Q: What does r2SCAN+U give for GeO9V3 (space group P42_12, tetragonal)?
A: The net spin moment is 0.0 Bohr magnetons per atom.